DFT results

Compound	Space group	Case	Theory	Remark	Result
monoclinic Na3BiO4	P2/c	neutral vacant sodium site (Va_Na) (site 3 of 3), 32-atom cell	LDA	-	total spin moment per cell 0.999 Bohr magnetons; highest spin moment of any atom 0.514 Bohr magnetons
W2Mo2S5Se3	-	I substituting for Se (site 2 of 3) in a sheet, 11.1% I	LDA	-	total spin moment per cell 1 Bohr magnetons; highest spin moment of any atom 0.501 Bohr magnetons
rhombohedral AlBNP	R3m	neutral phosphorus self-interstitial (P_i), 28-atom cell	TPSS	doubtful	total spin moment per cell 0.458 Bohr magnetons; highest spin moment of any atom 0.092 Bohr magnetons
monoclinic Ge5SiN8	Pm	gallium substitutional on germanium (Ga_Ge) (site 1 of 5), 1 in 10	LAK	-	total spin moment per cell 0.998 Bohr magnetons; highest spin moment of any atom 0.192 Bohr magnetons
ZrPtS2Se2	-	iodine substitutional on sulfur (I_S) (next to 1 Pt and 2 Zr) in a sheet, 8.33% I	PBEsol	-	total spin moment per cell 1 Bohr magnetons; highest spin moment of any atom 0.362 Bohr magnetons
trigonal PbSi5C6	P3m1	neutral vacant carbon site (Va_C) (site 1 of 6), 36-atom cell	r2SCAN	doubtful: the moment doesn't fit the electron count, so bands are partly filled on this k-mesh	total spin moment per cell 0.915 Bohr magnetons; highest spin moment of any atom 0.182 Bohr magnetons
InAl2As2Sb	Imm2	neutral H interstitial, 30-atom cell	r2SCAN	doubtful	total spin moment per cell 0.175 Bohr magnetons; highest spin moment of any atom 0.008 Bohr magnetons
cubic Mg3ZnTe4	P-43m	chlorine substitutional on tellurium (Cl_Te), 1 in 16	PBEsol	doubtful	total spin moment per cell 0.247 Bohr magnetons; highest spin moment of any atom 0.034 Bohr magnetons
ScVSi2S2	P4mm	In substituting for Si, 1 in 8	PBEsol	doubtful	total spin moment per cell 1.434 Bohr magnetons
ScGe2SbTe5	P3m1	Cl substituting for Te (next to 3 Ge and 3 Sb), 1 in 20	rev-vdW-DF2	doubtful: the moment doesn't fit the electron count, so bands are partly filled on this k-mesh	total spin moment per cell 0.558 Bohr magnetons; highest spin moment of any atom 0.093 Bohr magnetons
hexagonal In2SeS	P-6m2	mercury substitutional on indium (Hg_In) (next to 1 In and 3 Se), 6.25% Hg	LDA	doubtful	total spin moment per cell 0.000 Bohr magnetons; highest spin moment of any atom 0.000 Bohr magnetons
monoclinic BeCl2	C2/c	sulfur substitutional on chlorine (S_Cl), 1 in 20	r2SCAN+D3(BJ)	-	total spin moment per cell 1 Bohr magnetons; highest spin moment of any atom 0.536 Bohr magnetons
ε-FeSi	-	cobalt substitutional on iron (Co_Fe), 25% Co	PBEsol	doubtful: the moment doesn't fit the electron count, so bands are partly filled on this k-mesh	total spin moment per cell 2.157 Bohr magnetons; highest spin moment of any atom 0.667 Bohr magnetons
rhombohedral Al3B2P2As3	R3m	oxygen substitutional on phosphorus (O_P) (next to 1 B), 1 in 6	PBE	doubtful	total spin moment per cell 0.248 Bohr magnetons; highest spin moment of any atom 0.010 Bohr magnetons
rutile (TiO2)	-	neutral vacant titanium site (Va_Ti), 24-atom cell	PBEsol	doubtful: the moment doesn't fit the electron count, so bands are partly filled on this k-mesh	total spin moment per cell 3.769 Bohr magnetons; highest spin moment of any atom 0.641 Bohr magnetons
tetragonal Hf2ZrTiO8	P-42m	neutral vacant hafnium site (Va_Hf), 24-atom cell	PBE	-	total spin moment per cell 4 Bohr magnetons
monoclinic GaAlN2	Cm	neutral vacant aluminum site (Va_Al) (site 1 of 2), under -3.6% of biaxial strain in the (100) plane ({0001} on the underlying hexagonal axes), 32-atom cell	PBE	doubtful: the moment doesn't fit the electron count, so bands are partly filled on this k-mesh	total spin moment per cell 2.5 Bohr magnetons; highest spin moment of any atom 0.485 Bohr magnetons
HfZrSe4	I-4m2	neutral Hf vacancy, 30-atom cell	PBEsol	doubtful	total spin moment per cell 0.187 Bohr magnetons; highest spin moment of any atom 0.017 Bohr magnetons
rhombohedral Cd2Al3CrS8	R-3m	neutral vacant sulfur site (Va_S) (next to 3 Al and 1 Cd), 28-atom cell	r2SCAN	-	total spin moment per cell 6 Bohr magnetons; highest spin moment of any atom 2.788 Bohr magnetons
rhombohedral In2GaAlO6	R3	neutral vacant gallium site (Va_Ga), 40-atom cell	PBE	-	total spin moment per cell 2.999 Bohr magnetons; highest spin moment of any atom 0.377 Bohr magnetons
willemite-II Si3N4	I-43d	carbon substitutional on nitrogen (C_N), 6.25% C	revPBE	-	total spin moment per cell 1 Bohr magnetons; highest spin moment of any atom 0.509 Bohr magnetons
trigonal Ga3PAsSb	P3m1	silicon substitutional on gallium (Si_Ga) (next to 1 As and 3 P), 1 in 12	HSE06	doubtful	total spin moment per cell 0.000 Bohr magnetons; highest spin moment of any atom 0.000 Bohr magnetons
trigonal WMoSTe3	P3m1	bismuth substitutional on molybdenum (Bi_Mo), 1 in 4	LDA	-	total spin moment per cell 0.985 Bohr magnetons; highest spin moment of any atom 0.104 Bohr magnetons
monoclinic TaNbAsP	Cm	neutral arsenic antisite on the niobium site (As_Nb) (next to 2 As and 4 P), 36-atom cell	PBEsol	doubtful: the moment doesn't fit the electron count, so bands are partly filled on this k-mesh	total spin moment per cell 0.538 Bohr magnetons; highest spin moment of any atom 0.082 Bohr magnetons
Sb2Se3	-	iodine substitutional on selenium (I_Se) (site 1 of 3) in a sheet, 16.7% I	r2SCAN	-	total spin moment per cell 1 Bohr magnetons; highest spin moment of any atom 0.321 Bohr magnetons
Mo3SeS5	-	bromine substitutional on sulfur (Br_S) (site 1 of 3) in a sheet, 20% Br	HSE06	doubtful	total spin moment per cell 0.333 Bohr magnetons; highest spin moment of any atom 0.069 Bohr magnetons
tetragonal BaSrNb2O6	I4/mmm	iron substitutional on niobium (Fe_Nb), 1 in 6	HSE03	-	total spin moment per cell 1.604 Bohr magnetons; highest spin moment of any atom 3.728 Bohr magnetons
Suzuki-type Li6MgCl8	Fm-3m	neutral Cl vacancy (6-fold site), 30-atom cell	PW91	-	total spin moment per cell 1 Bohr magnetons; highest spin moment of any atom 0.125 Bohr magnetons
tetragonal LaBeSbO	P4/nmm	neutral beryllium antisite on the antimony site (Be_Sb), 32-atom cell	PBE	doubtful	total spin moment per cell 0.185 Bohr magnetons; highest spin moment of any atom 0.031 Bohr magnetons
In3AlGa2P6	P31m	neutral In-on-P antisite (next to 1 Al and 3 In), 36-atom cell	r2SCAN	doubtful	total spin moment per cell 0.221 Bohr magnetons; highest spin moment of any atom 0.015 Bohr magnetons
trigonal Al4Se3S	P3m1	neutral aluminum self-interstitial (Al_i), 32-atom cell	HSE06	doubtful	total spin moment per cell 0.000 Bohr magnetons; highest spin moment of any atom 0.000 Bohr magnetons
hexagonal Ti3Si3N8	P-6	aluminum substitutional on titanium (Al_Ti), 1 in 6	PBEsol	doubtful: the moment doesn't fit the electron count, so bands are partly filled on this k-mesh	total spin moment per cell 0.847 Bohr magnetons; highest spin moment of any atom 0.122 Bohr magnetons